Simulation summary

crystal, system, functional, remark, result
V_O–Se complex near the a-SiO2/a-InGaZnO4 interface, 1.3 Å from interface 1 on the amorphous InGaZnO4 side, DFT-r2SCAN, one site in one model; a metastable level in HSE06; the glass itself may hold the carrier; includes a wider rearrangement of the stack; the same calculation in HSE06 missed its lab check, transition level above valence band of amorphous InGaZnO4 (+3/+2) 0.60 eV; transition level above valence band of amorphous InGaZnO4 (+2/+1) 1.50 eV; transition level above valence band of amorphous InGaZnO4 (+1/0) 0.54 eV
V_O–N complex near the a-Al2O3/a-InGaZnO4 interface, 2.4 Å from interface 1 on the amorphous InGaZnO4 side, HISS, one site in one model; a metastable level in HSE06; the glass itself may hold the carrier; the defect moves or rebonds away from this site; includes a wider rearrangement of the stack; the same calculation in HSE06 missed its lab check, transition level above valence band of amorphous InGaZnO4 (+5/+4) 2.71 eV